DFT results

Q: What does r2SCAN give for GaCuNiSr in R3m, No. 160 (remark: without LO-TO splitting)?
A: The ω_max(Γ) is 242 cm-1.

Q: What does PBEsol give for BiKSSe in R3m, No. 160 (remark: without LO-TO splitting)?
A: The ω_max(Γ) is 224 cm-1.

Task: estimate the HSE06+D3(BJ) result for SnWS2Se2 in P-6m2, No. 187 (remark: without LO-TO splitting).
Answer: ω_max(Γ) 417 cm-1

Q: What does PBEsol give for SnHf4C2As in P-6m2, No. 187 (remark: without LO-TO splitting)?
A: The ω_max(Γ) is 577 cm-1.

Task: estimate the rVV10 result for SiH3Cl in Cmc21 (at 4 GPa) (remark: without LO-TO splitting).
Answer: ω_max(Γ) 2309 cm-1

Task: estimate the rev-vdW-DF2 result for TaZrSeTe3 in P3m1, No. 156 (under biaxial strain of +1% in the (0001) plane) (remark: without LO-TO splitting).
Answer: ω_max(Γ) 241 cm-1

Task: estimate the LDA result for Ba2TlSbO6 in I4/m (remark: without LO-TO splitting).
Answer: ω_max(Γ) 674 cm-1

Task: estimate the rVV10 result for TaWMo2S8 in P3m1 (on the lattice of TaWV2S8) (remark: without LO-TO splitting).
Answer: ω_max(Γ) 436 cm-1